r²SCAN run on monoclinic YAl3N4 (space group #8), Si_i center, an ordered alloy (remark: the guest may have taken a host atom's site; this charge state isn't settled) finished: distance from the Si atom to its nearest neighbour, N (charge +4) = 1.70 Å, distance from the Si atom to its nearest neighbour, N (charge +3) = 1.69 Å
HSE06 run on h-boron nitride (space group #194), Si_N center finished: distance from the Si atom to its nearest neighbour, N (charge +3) = 1.91 Å, displacement of the Si atom from the lattice site (charge +3) = 1.12 Å, distance from the Si atom to its nearest neighbour, B (charge +1) = 1.89 Å, displacement of the Si atom from the lattice site (charge +1) = 1.28 Å, distance from the Si atom to its nearest neighbour, B (charge 0) = 1.88 Å, displacement of the Si atom from the lattice site (charge 0) = 1.13 Å
r²SCAN run on wurtzite gallium nitride (space group #186), Si_i center finished: distance from the Si atom to its nearest neighbour, N (charge +4) = 1.71 Å, distance from the Si atom to its nearest neighbour, N (charge +2) = 1.79 Å, distance from the Si atom to its nearest neighbour, N (charge 0) = 1.65 Å
r²SCAN run on monoclinic Al7BN8 (space group #8), Si_Al center, an ordered alloy, on the 4b site with 4 N neighbours at a mean 1.88 Å (remark: this charge state isn't settled) finished: distance from the Si atom to its nearest neighbour, N (charge -1) = 1.74 Å, displacement of the Si atom from the lattice site (charge -1) = 0.04 Å
HSE06 run on monoclinic GaAl7N8 (space group #8), Si_N center, an ordered alloy, on the 2a site with 3 Al + 1 Ga neighbours at a mean 1.91 Å (remark: this charge state isn't settled) finished: distance from the Si atom to its nearest neighbour, N (charge +5) = 1.83 Å, displacement of the Si atom from the lattice site (charge +5) = 1.60 Å, distance from the Si atom to its nearest neighbour, Ga (charge +2) = 2.35 Å, displacement of the Si atom from the lattice site (charge +2) = 0.14 Å, distance from the Si atom to its nearest neighbour, Al (charge +1) = 2.27 Å, displacement of the Si atom from the lattice site (charge +1) = 0.09 Å
HSE06 run on ScAl7N8 (space group Cm), interstitial Si, an ordered alloy (remark: this charge state isn't settled) finished: distance from the Si atom to its nearest neighbour, N (charge +2) = 1.72 Å, distance from the Si atom to its nearest neighbour, N (charge -1) = 1.73 Å, distance from the Si atom to its nearest neighbour, N (charge -2) = 1.81 Å
r²SCAN run on w-indium nitride, Si_In center finished: distance from the Si atom to its nearest neighbour, N (charge +1) = 1.80 Å, displacement of the Si atom from the lattice site (charge +1) = 0.02 Å